First-principles data

[r2SCAN+rVV10] trigonal Ni₂Te (P3̄m1): bandwidth of hyperbolic dispersion = 0.10 eV, mean ε2 over 800–2500 nm (interband only, no Drude term) = 29
[r2SCAN+U] cubic Sr₂MgFeO₆ (Fm3̄m): formation energy = -2.3 eV atom⁻¹
[r2SCAN+U] monoclinic CdNp₄O₁₂ (C2/m): average Bader volume per Cd atom = 14.7 Å^3, average Bader volume per Np atom = 14.9 Å^3, average Bader volume per O atom = 15.8 Å^3
[DFT-r2SCAN] Li8TaO6 (P-1): elastic modulus c44 = 92.5 GPa, elastic modulus c55 = 54.5 GPa, elastic modulus c66 = 66.4 GPa, elastic modulus c14 = -6.5 GPa, elastic modulus c15 = 13.9 GPa, elastic modulus c16 = 0.4 GPa
[DFT-r2SCAN] orthorhombic MoPt₃ (Pmmn): lightness (L*) = 85, color coordinate a* = 0.00, colour coordinate b* = 0.00, C* (CIELAB color) = 0.00
[DFT-r2SCAN] monoclinic SrAu₂Sn₂ (P2₁/m): computed E_gap = 0.0 eV
[DFT-r2SCAN] cubic Cu₃In₇ (Im3̄m) (remark: metallic, and in good metals electrons carry most of the heat): Pugh's ratio B/G = 4.52, longitudinal sound velocity = 3.26 km s⁻¹, shear-wave speed c_s = 1.35 km s⁻¹, v_m = 1.52 km s⁻¹, T_D = 165 K, minimum phonon thermal conductivity = 0.44 W/m-K
[DFT-HSE06] monoclinic Al₂Te₅ (C2/m): computed smallest direct band-gap energy E_g,dir = 1.85 eV, computed band gap with SOC = 1.39 eV, computed direct band gap with SOC = 1.59 eV
[DFT-r2SCAN] Y2Ag5 (Ibam): unscreened plasma energy of the conduction electrons = 3.54 eV, smallest eigenvalue of the unscreened plasma frequency tensor = 3.26 eV, ħω of the lowest plasmon = 9.70 eV, quasi-static Q_LSPR (−ε_1/ε_2) at 633 nm = 0.67, solar absorptance at zero transmittance = 35 %, luminous transmittance T_lum for a 10 nm thin film = 38 %
[r2SCAN+U] orthorhombic NH₄Cu(HSeO₃)₂Cl (Pnma): largest magnetic moment from the spin density integrated over an atomic sphere = 0.72 Bohr magnetons, mean spin splitting ⟨ΔE_s⟩ of the filled bands (topmost 1 eV) = 0.007 eV, average spin splitting in the lowest 1 eV of unoccupied states = 0.001 eV, energy by which the best altermagnetic configuration is favored over the best non-altermagnetic one = 0.0 meV per magnetic atom
[DFT-r2SCAN] tetragonal Co₈Ir (I4/mmm): elastic modulus c11 = 395 GPa, elastic modulus c12 = 77.4 GPa, elastic modulus c13 = 174 GPa, elastic modulus c33 = 279 GPa, elastic modulus c44 = 158 GPa, elastic modulus c66 = 55.9 GPa
[DFT-r2SCAN] tetragonal SrN₂ (P4₂/mnm): magnetic moment = 0.0 μB per atom
[DFT-r2SCAN] NbCoB3 (Cmcm): modulus of the cobalt nuclear quadrupole coupling e²Qq/h = 28.5 MHz, highest pure quadrupole resonance frequency of cobalt = 6.06 MHz
[DFT-r2SCAN] tetragonal Zr₂FeCoIr₂Al₂ (P4̄m2): largest magnetic moment from the spin density integrated over an atomic sphere = 1.45 Bohr magnetons
[r2SCAN+rVV10] orthorhombic SbNS₂Cl₆ (Immm): modulus of the nitrogen nuclear quadrupole coupling e²Qq/h = 0.101 MHz, highest pure quadrupole resonance frequency of nitrogen = 0.086 MHz, sulfur electric field gradient (V_zz) = 15.4 ×10²¹ V/m², electric field gradient asymmetry η at the sulfur nucleus = 0.03, modulus of the sulfur nuclear quadrupole coupling e²Qq/h = 25.9 MHz, highest pure quadrupole resonance frequency of sulfur = 12.9 MHz
[r2SCAN+rVV10] rhombohedral CsRu(NH₃)₆(ClO₄)₂Cl₂ (R3̄): elastic modulus c15 = -0.1 GPa